* a 5-atom Ag cluster on Mo(110), lowest flat-lying form: r2SCAN+rVV10 minimum Ag-Ag interatomic distance in the cluster 2.83 angstrom, closest contact with a surface Mo atom 2.72 angstrom, total Bader charge of the cluster -1.08 e, sum of the Hirshfeld spin moments of the cluster atoms 0.0 μ_B, cluster adhesion energy referenced to the unrelaxed gas-phase cluster in its supported shape (positive means bound) 9.80 eV
* wurtzite Al0.75Sc0.25N with Ge on 18.8% of the cation sites and compensating vacancies on 6.25% of the cation sites, stress-free, one quasi-random Al24Sc12Ge9N48 cell, uniform polarization reversal through the layered hexagonal structure: r2SCAN+rVV10 (remark: this method missed its lab check; real films switch at far lower fields) intrinsic coercive field from max. dE/dP along the path, forward switching 19.9 MV/cm, ideal coercive field from the steepest point of the switching energy profile, backward 20.9 MV/cm
* RP-phase Ca$_{3}$Hf$_{2}$O$_{7}$, (001) film at +2% biaxial strain, space group Cmc21: LDA (remark: not checked against measurements) calculated energy band gap 4.24 eV
* amorphous In-Ga-Zn-O (In:Ga:Zn = 1:2:1), Ga atom (bonded to 5 O at 1.88 to 2.04 Å) (the lower in coupling of 2 such), pristine, quenched model 4: r²SCAN (remark: such values missed their lab check; a learned potential made the glass) NQCC C_Q for Ga-71 -10.8 MHz, electric-field-gradient (EFG) asymmetry η 0.89
* otherwise H-passivated Si(110) surface, reaction SiH2Cl* → SiH* + HCl(g) (elimination from an adsorbed fragment; the group's Cl leaves with one of its own H atoms) at two bonded surface atoms (Ge-SiH2Cl and Ge-H), 1.25 nm² supercell: rev-vdW-DF2//r2SCAN+rVV10 (remark: not checked against measurements) forward reaction barrier, E$_{a}$,fwd 2.47 eV, E$_{a}$,rev (from adsorbed products) 0.08 eV, E$_{a}$,overall incl. desorption (largest energy increase from any state to a later one) 2.66 eV
* gaseous BiF2: ωB97M-V//PBE0-D3(BJ) ground-state spin multiplicity 2
* amorphous In-Ga-Zn-O (In:Ga:Zn = 1:1:2), O atom (bonded to 2 In and 2 Zn; 3.63 Å from the defect) at interstitial H (charge -1; as a hydroxyl; nearest metals Ga at 2.5 Å, Zn at 2.8 Å, In at 2.9 Å, Ga at 3.0 Å and Zn at 3.3 Å): HSE06 on r2SCAN geometries (remark: such values missed their lab check; a learned potential made the glass; metals trap two of the electrons, and in HSE06 such forms are almost never as stable as charge +1; includes a lasting rearrangement of the glass) ¹⁷O C_Q 3.33 MHz
* Bi_Pd in a-Pd$_{78}$Cu$_{6}$Si$_{16}$, averaged over sites: RPBE on r2SCAN geometries (remark: not checked against measurements; a learned potential made the glass) site-substitution energy against elemental bulk Bi and Pd 0.47 eV
* isolated Cu adatom on the bare InAs(110) surface: r2SCAN+rVV10 (remark: this method missed its lab check on barriers; the adatom is metastable, as it's lower once it enters or rearranges the surface) hopping diffusion barrier E$_{hop}$ along the next-easiest direction after the easiest 0.956 eV
* glassy Si$_{4}$O$_{5}$N$_{2}$, one CO molecule, at the bottleneck of a single glass model, ring made of 7 Si, 1 N and 6 O, centered 2 Å from the nearest atom of the undeformed glass, closest gas–glass pair C–N at 2.20 Å: rev-vdW-DF2 on r2SCAN+rVV10 geometries (remark: not checked against measurements; a learned potential made the glass; for the intact gas, which may also react with the glass) E$_{TS}$ − E$_{gas}$ for permeation (TS: highest point of the easiest path through the glass, gas: free-gas reference state) 2.57 eV, bottleneck energy of the easiest diffusion path through the glass, relative to the most stable site 2.64 eV
* VSi2 (P6222), H migration by the interstitial mechanism, no tunneling, in the fastest direction, along [001], under 1 bar of H2, as if the solution stayed dilute and no compound formed: r2SCAN + harmonic transition-state theory (remark: not checked against measurements) base-10 logarithm of the permeability in atoms per meter per second at 100 °C 0.3, base-10 logarithm of the permeability in atoms per meter per second at 400 °C 8.6, base-10 logarithm of the permeability in atoms per meter per second at 800 °C 12.5
* the gas-phase dissociative electron attachment e⁻ + InH2(iPr) → InH2 + iPr⁻: CCSD(T)//ωB97X-D3(BJ) (remark: not checked against measurements) thermochemical threshold at 0 K 2.59 eV
* SiCl4 adsorbed on a free monolayer of MoS2, coverage 0.72 per nm², intact: ωB97M-V//r2SCAN+rVV10 (remark: not checked against measurements) E$_{ad}$ (negative values indicate attraction to the surface) -0.47 eV
* non-crystalline InGaZnO$_{4}$, 12 non-hydroxyl O atoms (those within 4 Å of the defect) at interstitial H (charge +1; as a hydroxyl; nearest metals Ga at 2.5 Å, In at 2.7 Å, In at 2.8 Å, Ga at 3.1 Å and In at 3.1 Å): r²SCAN (remark: not checked against measurements; a learned potential made the glass; without the cell's charged background, about 0.2 eV higher per unit of positive charge) average O 1s XPS binding-energy shift (initial-state approximation, referenced to the same atoms without the defect) 0.10 eV
* gaseous ZnMe(OMe), name: methoxo(methyl)zinc: ωB97M-V//ωB97X-D3(BJ) (remark: not checked against measurements; the ion is at best metastable) adiabatic EA -0.17 eV, vertical detachment energy (VDE) of the anion 0.63 eV
* gaseous InCl3(NHMe2)⁻, doublet, anion of: trichloro(dimethylamine)indium: ωB97X-D3(BJ) zero point energy (ZPE) 2.680 eV
* the reaction HCl* → Cl* + H* on Rh(111) precovered with 7.0 Cl per nm², 1.01 nm² cell: harmonic transition-state theory on RPBE//rev-vdW-DF2 log10 of the forward rate constant in s⁻¹ at 200 °C 4.2, log10 of the forward rate constant in s⁻¹ at 300 °C 5.6, log10 of the forward rate constant in s⁻¹ at 400 °C 6.6, log10 of the site-normalized backward rate constant in s⁻¹ at unit coverages, 300 °C 9.2
* ion-pair production in the gas phase (e + B(O)H → BH⁺ + O⁻ + e): r2SCAN-D4//ωB97X-D3(BJ) (remark: not checked against measurements) thermochemical threshold at 0 K 17.72 eV
* InF$_{3}$(CO) → InF$_{3}$ + CO (gas phase): B2GP-PLYP-D3(BJ)//ωB97X-D3(BJ) (remark: not checked against measurements) bond dissociation energy (BDE) at 0 K 0.52 eV
* gas-phase dissociation Ru(EtCp)Et(CO)⁻ (rearranged) → RuEt(CO)⁻ + EtCp: ωB97M-V//ωB97X-D3(BJ) (remark: not checked against measurements; a ground state's spin is unsure) ΔE of dissociation at 0 K 4.10 eV
* Cr on free-standing pristine graphene under +4% biaxial strain (tensile): HSE06+rVV10 on r2SCAN+rVV10 geometries (remark: not checked against measurements; assumes that the spin changes freely) activation energy for penetration of the sheet from the site where it lands 6.47 eV
* B19 Mg$_{0.5}$Cd$_{0.5}$, r2SCAN-optimized geometry with lattice parameters b < a < c: PBEsol ⟨v$_{F}$⟩ 11.8 ×10⁵ m/s
* methylated amorphous SiO2 (a model of SiOCH), with 2.8 Si-CH3 and 1.4 OH per nm², reaction O-H* + HfCl4 → O-HfCl3* + HCl at a full inhibitor layer of bis(dimethylamino)dimethylsilane (bound by SiMe2(NMe2)2 + H* → SiC4H12N* + C2H7N; 0.7 per nm²), 1.45 nm² cell, gas at 10 Pa: transition-state theory on r2SCAN+rVV10 (remark: not checked against measurements; one patch of a glass that a learned potential made; the slab may have a lower form; with estimated vibrations) log10 of the desorption rate constant of the gaseous product in s⁻¹ at 250 °C 11.4, log10 of the reaction probability per surface collision at 250 °C -5.7
* Re(0001) with a terrace Cl coverage of 1.0 nm⁻², etch step *Re + *Cl → ReCl(g) (the Re is an adatom, and takes Cl from the terrace), 1.05 nm² supercell: RPBE//r2SCAN+rVV10 (remark: not checked against measurements; the open-shell product is less sure) E$_{a}$,overall (largest rise from any state to a later one, incl. desorption) 6.14 eV
* the reaction cyclo[CH(SiI2)CHCHCHCH]* → (Cp)* + SiI2* on Si-terminated IrSi(011) (axes b < a < c): RPBE//rev-vdW-DF2 (remark: not checked against measurements) reaction energy E$_{rxn}$, non-interacting separate adsorbates -0.20 eV
* wurtzite AlN (P63mc), interstitial O, charge -1, spin 1/2, about Cs symmetry, nucleus: Al with 4 N at 1.91 to 1.96 Å and 1 O at 1.95 Å, 1.91 Å from the atom with the most spin, mean of 2 alike: r2SCAN on HSE06 geometries (remark: this charge is never the stable one) e²qQ/h of ²⁷Al -5.33 MHz, Voronoi spin population of the atom -0.002 electrons
* fragmentation of surface-bound Ir(cyclo[C(CHCH$_{3}$)CHCHCHCH]) into Ir and cyclo[C(CHCH$_{3}$)CHCHCHCH] adsorbates on the (110) face of IrAl (Al/Ir-terminated): harmonic transition-state theory on rev-vdW-DF2 (remark: this method missed its lab check on barriers; a much lower path may exist) log10 of the forward rate constant in s⁻¹ at 200 °C -1.6, log10 of the forward rate constant in s⁻¹ at 300 °C 1.0, log10 of the forward rate constant in s⁻¹ at 400 °C 2.9, log10 of the site-normalized backward rate constant in s⁻¹ at unit coverages, 300 °C 6.9
* an isolated pair of neutral S and Au atoms, lowest electronic state found, the interaction energy over the bare nuclei's repulsion: scalar-relativistic r2SCAN (remark: not checked against measurements) screening function at an interatomic distance of 1.3 Å 0.00222, screening function at an interatomic distance of 1.4 Å 0.00141, screening function at an interatomic distance of 1.5 Å 0.000824, screening function at an interatomic distance of 1.6 Å 0.000407, screening function at an interatomic distance of 1.8 Å -8.28e-05, screening function at an interatomic distance of 2 Å -0.000293
* the gas-phase ligand exchange TiBr4 + BH3 → TiHBr3 + BH2Br: collision-limit rate theory on r2SCAN-D4//ωB97X-D3(BJ) (remark: not checked against measurements; no saddle was found, and the real rate may be far lower) log10 of an upper bound on the high-pressure-limit rate coefficient in cm³ molecule⁻¹ s⁻¹ at 100 °C -21.0, log10 of an upper bound on the high-pressure-limit rate coefficient in cm³ molecule⁻¹ s⁻¹ at 200 °C -18.1, log10 of an upper bound on the high-pressure-limit rate coefficient in cm³ molecule⁻¹ s⁻¹ at 300 °C -16.2, log10 of an upper bound on the high-pressure-limit rate coefficient in cm³ molecule⁻¹ s⁻¹ at 400 °C -14.8
* dissociation of adsorbed PH into adsorbed H and P on Ir(111): harmonic transition-state theory on RPBE//rev-vdW-DF2 (remark: the saddle is mainly another motion than the bond's breaking) log10 of the forward rate constant in s⁻¹ at 200 °C 9.0, log10 of the forward rate constant in s⁻¹ at 300 °C 9.8, log10 of the forward rate constant in s⁻¹ at 400 °C 10.3, log10 of the site-normalized backward rate constant in s⁻¹ at unit coverages, 300 °C 4.7
* Cu$_{2}$O(100) with 5.6 bridging OH/nm² (model of native copper oxide), reaction O-H* + Ru(tmm)(CO)3 → O-Ru(CO)3(tmm·H)* (Ru(tmm)(CO)3 = tricarbonyl(trimethylenemethane)ruthenium) at a full inhibitor layer of (dimethylamino)trimethylsilane (bound by SiMe3(NMe2) + H* → SiC3H9* + C2H7N; 2.8 per nm²), 10 Pa gas pressure, 1.43 nm² cell: transition-state theory on rev-vdW-DF2//r2SCAN+rVV10 (remark: not checked against measurements; from a constrained structure, not a true saddle; the final products' energy is unknown; with estimated vibrations) lg(r$_{net}$ / s⁻¹) per site, competing pathways excluded, T = 150 °C -46.1, lg(r$_{net}$ / s⁻¹) per site, competing pathways excluded, T = 250 °C -37.5, lg(r$_{net}$ / s⁻¹) per site, competing pathways excluded, T = 350 °C -31.6
* a free-standing (101) film of 6 cation layers cut from tetragonal (P42/nmc) ZrO2, indexed on a 3.6 × 3.6 × 5.2 Å cell, bare, doped with 2 Gd for Zr and 1 O vacancy per 45 Å² cell, dopants in the second cation layer: LDA on r2SCAN+rVV10 geometries (remark: the same calculation in r2SCAN+rVV10 missed its lab check; the doped film is only metastable with the dopants in the middle) ΔE$_{seg}$ with respect to the film centre (negative favours segregation) -0.397 eV per Gd